{"formula": "La2Rh2Si", "sg": "C2/c", "xc": "r²SCAN", "average QTAIM atomic volume of La [Å³]": 22.0, "average QTAIM atomic volume of Rh [Å³]": 22.1, "average QTAIM atomic volume of Si [Å³]": 19.4}
{"formula": "Ga5Ir4Ni", "sg": "P4/mmm, #123", "xc": "r²SCAN", "enthalpy of formation [eV atom⁻¹]": -0.4}
{"formula": "TlRbBr2", "sg": "P4/mmm, #123", "xc": "r²SCAN+rVV10", "rate of change of the band gap with pressure [meV/GPa]": -132, "calculated dE_g/d ln V [eV]": 3.13, "calculated logarithmic volume derivative of the minimum direct bandgap [eV]": 2.33, "bulk modulus under hydrostatic loading [GPa]": 23.7}
{"formula": "AlNi2Mg2", "sg": "Immm, #71", "xc": "r²SCAN", "Ni 3d partial density of states at the Fermi level per eV per Ni atom": 0.41, "Al 3p partial density of states at the Fermi level per eV per Al atom": 0.54}